Q: What does r2SCAN give for orthorhombic BiSbO4 (Cmcm, no. 63)?
A: The electron effective mass me* along the c direction is 0.43 m₀, the electron effective mass along the b axis is 0.93 m₀ and the conduction-band effective mass along a is 1.9 m₀.

Task: estimate the r2SCAN result for LaRhPdIn (P-6m2).
Answer: interband contribution to ε2 at 0.5 eV 93, interband contribution to ε2 at 0.75 eV 50, interband contribution to ε2 at 1 eV 26, interband contribution to ε2 at 1.25 eV 22, interband contribution to ε2 at 1.5 eV 17 and interband contribution to ε2 at 2 eV 14

Task: estimate the r2SCAN result for orthorhombic ZnSrOTe (Pnma, no. 62).
Answer: electron DOS effective mass 0.23 m₀, effective conduction band density of states (300 K) 2.8e+18 cm^-3, energy offset of the second conduction band from the first 0.69 eV, effective mass of holes 0.45 m₀, mh* (DOS) 0.77 m₀ and valence band effective density of states Nv at 300 K 1.7e+19 cm^-3

Q: What does r2SCAN give for orthorhombic IrHfSc (Pnma, no. 62)?
A: The free-carrier plasma energy without interband screening is 2.84 eV, the minimum unscreened plasma energy over polarizations is 2.24 eV, the lowest-energy plasmon is 13.20 eV, the solar energy absorption of an opaque layer is 50 %, the visible light transmittance of a 10 nm film is 27 % and the spectral width of the hyperbolic regime is 0.00 eV.

Q: What does r2SCAN give for triclinic CrRa2N3 (P-1, no. 2)?
A: The hole effective mass at 19° from the c* axis is 3.0 m₀, the mh* at 14° from [1−10] is 11 m₀ and the mh* at 15° from [111] is 21 m₀.

Task: estimate the r2SCAN+rVV10 result for monoclinic In4Bi2S9 (P2_1/m, no. 11).
Answer: hole mass along the a-axis 1.1 m₀, effective mass of holes in the b direction 1.8 m₀ and hole effective mass perpendicular to the ab plane 5.7 m₀

Task: estimate the r2SCAN result for La2Ir4CuSn3 (P-4m2).
Answer: free-carrier plasma energy without interband screening 3.25 eV, minimum unscreened plasma energy over polarizations 2.30 eV, lowest-energy plasmon 14.08 eV, localized surface plasmon resonance quality factor −ε1/ε2 at 633 nm 0.12, solar energy absorption of an opaque layer 45 % and visible light transmittance of a 10 nm film 26 %

Q: What does r2SCAN give for tetragonal Ag4CuMg5 (P4/mmm, no. 123)?
A: The resistivity–mean free path product along the worst axis is 10.3 ×10⁻¹⁶ Ω m².

Q: What does r2SCAN+rVV10 give for Tl4Y3US8 (R-3m)?
A: The CBM effective mass is 1.00 m₀.

Q: What does r2SCAN give for cubic RuCaRa2O6 (Fm-3m, no. 225)?
A: The ruthenium electric field gradient (Vzz) is -6.38 ×10²¹ V/m², the ruthenium electric field gradient (EFG) asymmetry parameter is 0.00, the magnitude of CQ(Ru) is 70.9 MHz, the highest Ru NQR frequency is 21.3 MHz, the oxygen electric field gradient (Vzz) is 4.17 ×10²¹ V/m² and the oxygen electric field gradient (EFG) asymmetry parameter is 0.50.

Q: What does r2SCAN give for Ca5Pt2Sn (I4/mcm)?
A: The shear modulus μ is 20.6 GPa, the E-modulus is 53.4 GPa, the negative ratio of transverse to axial strain is 0.29, the ρ is 5.33 g/cc, the modulus of hydrostatic compression is 42.6 GPa and the universal elastic anisotropy (AU) is 0.34.

Task: estimate the r2SCAN+rVV10 result for β-K2Te2 (P6_3/mmc, no. 194).
Answer: energy separation ΔE to the next valence band 0.00 eV

Task: estimate the r2SCAN+rVV10 result for La3NTeSe (P21/m).
Answer: electron occupation of the 5s subshell per tellurium atom 1.6, EF-referenced center of mass of the occupied Te 5s partial DOS -11.88 eV, electron occupation of the 5p subshell per tellurium atom 4.5, EF-referenced center of mass of the occupied Te 5p partial DOS -3.59 eV, electron occupation of the 4p subshell per selenium atom 4.4 and EF-referenced center of mass of the occupied Se 4p partial DOS -4.29 eV

Q: What does r2SCAN give for BaPd3In2 (P6/mmm)?
A: The spectral width of the hyperbolic regime is 0.00 eV and the average interband ε₂ between 800 and 2500 nm is 26.

Task: estimate the r2SCAN+U result for Tl2NpI2Cl4 (I4/mmm).
Answer: first-neighbor distance r(Np–Cl) 2.57 Å, first-neighbor distance r(Np–I) 3.05 Å and first-neighbor distance r(Tl–I) 3.68 Å

Experiment gives NbO2 (tetragonal, I41/a) a longitudinal speed of sound of 7.832 km/s (296 K, Hill average from single-crystal constants, ultrasonic pulse), a transverse speed of sound of 4.069 km/s (298 K, Hill average from single-crystal constants, ultrasonic pulse) and a Debye temperature of 597.1 K (298 K, from elastic constants, Hill average from single-crystal constants, ultrasonic pulse).
Task: estimate the r2SCAN result for NbO2 (P21/c).
Answer: K/G 2.37, speed of sound (longitudinal) 7.50 km/s, S-wave velocity VS 3.90 km/s, mean acoustic wave velocity 4.36 km/s, θ_Debye 586 K and minimum lattice thermal conductivity 1.7 W/m·K